First-principles data

1. CuAgZn₆ (Pmm2, orthorhombic): r2SCAN distance between nearest zinc atoms 2.60 Å, shortest Cu–Zn distance 2.61 Å, shortest Ag–Zn distance 2.71 Å
2. RuRhAl₂ (P4/mmm, tetragonal): r2SCAN shortest Rh–Al distance 2.58 Å, shortest Ru–Al distance 2.58 Å
3. Cs3AgCu2Cl8 (C2/m): r2SCAN+U+rVV10 shortest Cu–Cl distance 2.17 Å, shortest Ag–Cl distance 2.62 Å, shortest Cs–Cl distance 3.33 Å
4. ordered LaRh₂Ga₁.₅Al₀.₅ (P-4m2, tetragonal): r2SCAN shortest Rh–Ga distance 2.48 Å, shortest Rh–Al distance 2.51 Å, shortest La–Rh distance 3.24 Å
5. Zr3Co (Pnma): r2SCAN shortest Zr–Co distance 2.53 Å
6. GdPt₃ (Pm-3m, cubic): r2SCAN shortest Gd–Pt distance 2.91 Å
7. Sc₈As₃PSe₃ (R-3m, rhombohedral): r2SCAN shortest Sc–P distance 2.61 Å, shortest Sc–As distance 2.66 Å, shortest Sc–Se distance 2.75 Å
8. AgSBr (C2/m, monoclinic): r2SCAN+rVV10 distance between nearest sulfur atoms 1.97 Å, shortest Ag–S distance 2.53 Å, shortest Ag–Br distance 2.67 Å
9. MgZr₂Sn (P4/mmm, tetragonal): r2SCAN shortest Mg–Sn distance 3.10 Å, distance between nearest zirconium atoms 3.10 Å
10. C10H18CuN2O8 (P21/c): r2SCAN+rVV10 shortest H–O distance 0.99 Å, shortest H–C distance 1.09 Å, shortest C–O distance 1.24 Å, shortest N–C distance 1.34 Å, shortest Cu–O distance 1.97 Å
11. K₂YSbTe₄ (P2/m, monoclinic): r2SCAN+rVV10 shortest Sb–Te distance 3.09 Å, shortest Y–Te distance 3.09 Å, shortest K–Te distance 3.49 Å
12. ScWC2 (P63/mmc): r2SCAN shortest W–C distance 2.18 Å, shortest Sc–C distance 2.28 Å
13. HfZrFeRh (F-43m, cubic): r2SCAN shortest Hf–Rh distance 2.80 Å, shortest Zr–Fe distance 2.80 Å
14. Cu₂MnS₃ (Fdd2, orthorhombic): r2SCAN shortest Cu–S distance 2.26 Å, shortest Mn–S distance 2.28 Å
15. Ac3VN5 (I4/mcm): r2SCAN shortest V–N distance 1.80 Å, shortest Ac–N distance 2.59 Å
16. Sr₂CuAu₄Sn₃ (P-4m2, tetragonal): r2SCAN shortest Au–Sn distance 2.68 Å, shortest Cu–Au distance 2.68 Å, shortest Sr–Sn distance 3.56 Å
17. Ce₃PuO₈ (R-3m, rhombohedral): r2SCAN+U shortest Pu–O distance 2.34 Å, shortest Ce–O distance 2.35 Å
18. Pd₁₂Cu₃Zn (P4/mmm, tetragonal): r2SCAN shortest Pd–Cu distance 2.71 Å, distance between nearest palladium atoms 2.71 Å, shortest Pd–Zn distance 2.72 Å
19. Rb3MgCl5 (I4/mcm): r2SCAN+rVV10 shortest Mg–Cl distance 2.31 Å, shortest Rb–Cl distance 3.21 Å
20. V₇Rh₆ (R-3m, rhombohedral): r2SCAN distance between nearest vanadium atoms 2.12 Å, shortest V–Rh distance 2.45 Å
21. Y₆AuTe₃Se₂ (C2/m, monoclinic): r2SCAN+rVV10 shortest Y–Au distance 2.83 Å, shortest Y–Se distance 2.92 Å, shortest Y–Te distance 3.08 Å
22. ordered NaHg₀.₅Cd₀.₅F₄ (P-1, triclinic): r2SCAN shortest Hg–F distance 2.04 Å, shortest Cd–F distance 2.10 Å, shortest Na–F distance 2.31 Å
23. Ca₂Ir₄ZnGe₃ (P-4m2, tetragonal): r2SCAN shortest Ir–Ge distance 2.43 Å, shortest Ir–Zn distance 2.50 Å, shortest Ca–Ir distance 3.18 Å
24. FeRhIr (I4mm, tetragonal): r2SCAN shortest Fe–Ir distance 2.59 Å, shortest Fe–Rh distance 2.61 Å